[HSE06+D3(BJ)//r²SCAN+rVV10] 6-atom Pd cluster on the hydroxylated m-HfO2 (-111) surface, with terminal and bridging OH coverages of 2.3 and 2.3 nm⁻², most stable configuration found, no reaction with the surface (remark: the same calculation in r2SCAN+rVV10 missed its lab check): cluster binding energy per atom vs. separated adatoms on the surface (positive = bound) = 0.19 eV, cluster binding energy per atom with respect to atoms in vacuum (> 0 if bound) = 2.36 eV, binding energy relative to separate adsorbed clusters of 4 and 2 atoms (positive if bound) = 1.24 eV
[r²SCAN+rVV10] 6-atom Zn cluster on bare β-Si3N4(0001), most stable configuration found, no reaction with the surface (remark: this method missed its lab check; the intact adatom is only metastable; the surface is metastable, as it has a lower form; the flat form isn't level): cluster binding energy per atom vs. separated adatoms on the surface (positive = bound) = 0.14 eV, E_detach (one atom to an isolated adatom) = -0.02 eV
[PBEsol] In_4/1T-PtSe2 (monolayer), most stable configuration found, no reaction with the surface (remark: the same calculation in r2SCAN+rVV10 missed its lab check): cluster binding energy per atom vs. separated adatoms on the surface (positive = bound) = 0.16 eV, E_detach (one atom to an isolated adatom) = 0.32 eV, cluster binding energy per atom with respect to atoms in vacuum (> 0 if bound) = 2.05 eV, binding energy relative to separate adsorbed clusters of 2 and 2 atoms (positive if bound) = 0.58 eV
[PBEsol] Ni_3 cluster supported on bare rutile TiO2(110), most stable configuration found, no reaction with the surface (remark: the same calculation in r2SCAN+rVV10 missed its lab check; depends on the slab's thickness): cluster binding energy per atom vs. separated adatoms on the surface (positive = bound) = 0.34 eV, E_detach (one atom to an isolated adatom) = 0.70 eV, energy per atom above the bulk-metal reference = 1.94 eV, cluster binding energy per atom with respect to atoms in vacuum (> 0 if bound) = 3.52 eV
[RPBE] TiC(100)-supported In_4 cluster (bare support), most stable configuration found, no reaction with the surface (remark: the same calculation in r2SCAN+rVV10 missed its lab check): cluster binding energy per atom vs. separated adatoms on the surface (positive = bound) = 0.22 eV, E_detach (one atom to an isolated adatom) = 0.48 eV, cluster binding energy per atom with respect to atoms in vacuum (> 0 if bound) = 1.85 eV, binding energy relative to separate adsorbed clusters of 2 and 2 atoms (positive if bound) = 0.91 eV